Calculated properties

Task: estimate the EAM (force field) result for Mo₂W₂PdPt₇ (No. 25) (-1.5% equibiaxial strain in (001)).
Answer: volume 16 Å³ per atom

Task: estimate the r²SCAN result for FeGeAl (No. 107).
Answer: density of states within about 0.2 eV of the Fermi level 0.190 states/eV per atom, mean Fermi velocity 5.494 10⁵ m/s, spin polarisation near the Fermi level 99.99 %, shear modulus (Hill average) 89.76 GPa, Young's modulus (Hill average) 225.3 GPa and elastic constant C11 219.5 GPa

Task: estimate the MACE-MPA-0 (machine-learned potential) result for PbMg₅Se₆ (No. 12).
Answer: formation energy -1.1 eV per atom

Task: estimate the r²SCAN result for Sr₄TiCoO₈ (No. 65) (under an applied pressure of 8 GPa) (remark: doubtful: the run may have ended in a false, metastable or unconverged electronic or spin state).
Answer: calculated band gap 0.0 eV

Task: estimate the r²SCAN result for Nb₂Mn₃Pd (No. 194).
Answer: density 9.271 g/cm³, mean distance to the nearest neighbour 2.474 Å, lattice constant a 4.764 Å, lattice constant c 8.330 Å and mean distance from the Pd site to its 12 nearest neighbours 2.681 Å

Q: What does r²SCAN give for 2H-ScCuO₂ (No. 194) (uniaxially strained by +1.5% along [0001], zero transverse strain)?
A: The electron effective mass is 1.09 electron masses.

Task: estimate the vdW-DF3-opt2 result for Zr2Au2C (R-3m) (on the lattice of Ti2Au2C).
Answer: density of states within about 0.2 eV of the Fermi level 0.355 states/eV per atom

Task: estimate the BEEF-vdW result for TiNi₄In₃ (No. 139).
Answer: volume 15 Å³ per atom

Task: estimate the PBEsol+D3(BJ) result for BaCu2Si (R3m) (remark: doubtful: it includes the strain energy of another functional's geometry).
Answer: formation energy -0.2 eV per atom

Q: What does GGA-PBEsol give for TaAlSi (P21/m) (+1.5% biaxial strain in the (010) plane)?
A: The density of states within about 0.4 eV of the Fermi level is 0.384 states/eV per atom, the energy relative to the unstrained cell is 4.085 meV/atom and the mean in-plane stress, positive in tension is 2.977 GPa.

Task: estimate the GGA-PBEsol result for Na₂H₄ScO₄Cl (No. 129).
Answer: volume 13 Å³ per atom

Q: What does PET-MAD-S 1.6 (machine-learned potential) give for Sn₂Pb₁₁Si (No. 160)?
A: The lowest optical phonon at the zone centre (negative if imaginary) is 11.83 cm⁻¹.